Computed values

- tetragonal In2Mg5Rh2Zn (space group P4/mbm): r²SCAN colour CIELAB (L*) 86, colour CIELAB (a*) 0.00, colour CIELAB (b*) 5, colour CIELAB (C*) 5